Calculated properties

Calculations on As2Ga3InP2 [P3m1] (at 2 GPa) with GFN1-xTB (tight binding) yield a V/N of 22.9 A^3/atom.

With TASK, we obtain for AlN4Sc3 [Pm-3m] (at 2 GPa) (remark: doubtful: the differences between the cells may be largely numerical noise or rounding) a calculated lowest direct band-gap energy E_dir of 1.200 eV.

Calculations on Fe2LiPSi [I4mm] with r²SCAN yield a frequency of the lowest Γ-point optical mode (negative values denote imaginary frequencies) of 227.1 cm-1.

With r²SCAN, we obtain for Ag3Cd [Pm-3m] (on the lattice of Ag3In) a mean NN distance of 2.962 angstrom and a Cd-site bond length averaged over the 12 nearest neighbours of 2.962 angstrom.

Calculations on InMg5 [P4/mmm] with HSE yield a frequency of the lowest Γ-point optical mode (negative values denote imaginary frequencies) of 57.22 cm-1.

Calculations on La2NNi2O3 [Fmmm] with r²SCAN yield a V/N of 13.1 A^3/atom.

With GGA-PBEsol, we obtain for GeMg4Mn4Sn3 [I4mm] a polycrystalline P-wave velocity of 4.613 km s⁻¹, a speed of sound (shear waves, polycrystal) of 2.434 km s⁻¹ and a θ_D from elastic constants of 309.0 K.

Calculations on As4HgIn4O [R3m] with SevenNet-l3i5+D3(BJ) (machine-learned potential) (remark: without LO-TO splitting) yield a highest phonon wavenumber at q = 0 (without LO–TO splitting) of 465 cm-1.

With r²SCAN, we obtain for C5CrSi2W2 [P3m1] an E_f of 0.25 eV atom⁻¹.

With r²SCAN, we obtain for γ-NOTa a static ε_r of 34.4.

With r²SCAN, we obtain for zinc metasilicate [P-1] a frequency of the lowest Γ-point optical mode (negative values denote imaginary frequencies) of 74.85 cm-1, an average high-frequency dielectric constant of 2.816 and a mean long-wavelength refractive index of 1.678. In the lab, ZnSiO3 (amorphous) shows a refractive index of 1.65 (at 589 nm).

With rMS-RPBEl, we obtain for CdLiRbSSe [C2221] a RbLiCdS2–RbLiCdSe2 mixing energy (I-4m2 endmembers as reference) of 2.137 meV/atom.